CsCl-type CoAl, (1 1 0) surface plane | the study of adsorption in BEEF-vdW (on RPBE's structures) | spread of the adsorption energy of H over BEEF-vdW's ensemble: 0.08 eV | spread of the adsorption energy of CO over BEEF-vdW's ensemble: 0.14 eV | spread of the adsorption energy of H less that of CO over BEEF-vdW's ensemble: 0.09 eV
Zr2WSi2 (P4/mbm), (201) surface | the study of adsorption in BEEF-vdW (on RPBE's structures) | spread of the adsorption energy of H over BEEF-vdW's ensemble: 0.05 eV
monoclinic AgAuTe$_{4}$ (#13), (0 1 0) surface plane | the study of adsorption in BEEF-vdW (on RPBE's structures) | spread of the adsorption energy of H over BEEF-vdW's ensemble: 0.12 eV | spread of the adsorption energy of S over BEEF-vdW's ensemble: 0.13 eV | spread of the adsorption energy of H less that of S over BEEF-vdW's ensemble: 0.10 eV
tetragonal Fe$_{6}$AlSi (#123), (1 0 0) surface plane | the study of adsorption in BEEF-vdW (on RPBE's structures) | spread of the adsorption energy of H over BEEF-vdW's ensemble: 0.07 eV | spread of the adsorption energy of S over BEEF-vdW's ensemble: 0.15 eV | spread of the adsorption energy of H less that of S over BEEF-vdW's ensemble: 0.14 eV
orthorhombic Hf$_{3}$CSb (#63), (0 1 0) surface plane | the study of adsorption in BEEF-vdW (on RPBE's structures) | spread of the adsorption energy of H over BEEF-vdW's ensemble: 0.10 eV
orthorhombic TaIrSi (#62), (2 1 0) surface plane | the study of adsorption in BEEF-vdW (on RPBE's structures) | spread of the adsorption energy of H over BEEF-vdW's ensemble: 0.07 eV
rhombohedral Ti$_{8}$C$_{4}$N (#166), (01$\bar{1}$2) surface plane | the study of adsorption in BEEF-vdW (on RPBE's structures) | spread of the adsorption energy of H over BEEF-vdW's ensemble: 0.13 eV
ZrPd5Si (P4/mmm), (001) surface | the study of adsorption in BEEF-vdW (on RPBE's structures) | spread of the adsorption energy of H over BEEF-vdW's ensemble: 0.07 eV | spread of the adsorption energy of O over BEEF-vdW's ensemble: 0.17 eV | spread of the adsorption energy of H less that of O over BEEF-vdW's ensemble: 0.14 eV
tetragonal Co$_{4}$Pt (#87), (1 2 1) surface plane | the study of adsorption in BEEF-vdW (on RPBE's structures) | spread of the adsorption energy of H over BEEF-vdW's ensemble: 0.08 eV | spread of the adsorption energy of N over BEEF-vdW's ensemble: 0.30 eV | spread of the adsorption energy of H less that of N over BEEF-vdW's ensemble: 0.24 eV
tetragonal Fe$_{4}$Si (#87), (1 2 1) surface plane | the study of adsorption in BEEF-vdW (on RPBE's structures) | spread of the adsorption energy of H over BEEF-vdW's ensemble: 0.07 eV | spread of the adsorption energy of N over BEEF-vdW's ensemble: 0.27 eV | spread of the adsorption energy of H less that of N over BEEF-vdW's ensemble: 0.23 eV
tetragonal ScZr$_{2}$Si$_{2}$ (#127), (3 1 0) surface plane | the study of adsorption in BEEF-vdW (on RPBE's structures) | spread of the adsorption energy of H over BEEF-vdW's ensemble: 0.14 eV
triclinic Pd$_{13}$S$_{2}$ (#2), (0 0 1) surface plane | the study of adsorption in BEEF-vdW (on RPBE's structures) | spread of the adsorption energy of H over BEEF-vdW's ensemble: 0.09 eV | spread of the adsorption energy of S over BEEF-vdW's ensemble: 0.20 eV | spread of the adsorption energy of H less that of S over BEEF-vdW's ensemble: 0.16 eV